DFT results

PBEsol run on Ba6Au2Al (space group Fmmm) finished: DOS within ~0.4 eV of E_F = 0.881 states/eV per atom